Calculated properties

According to PBEsol, MoPtNi2 (Pmm2) (remark: without LO-TO splitting) has a top zone-centre optical mode of 263 1/cm.